DFT results

| Formula | Space group | Functional | Result |
|---|---|---|---|
| Sm3RuO7 | Amm2, No. 38 | r2SCAN shifted to the HSE06 gap | long-wavelength refractive index 2.27; high-frequency relative permittivity 5.17; RI at 589 nm 2.42; long-wavelength birefringence 0.027; birefringence at 589 nm 0.031; photon energy at which the direct absorption coefficient reaches 1 μm⁻¹ 2.66 eV |
| Ti4FeIr5 | P4/mmm, No. 123 | DFT (r2SCAN) | DOS(EF) 0.78 per eV per atom |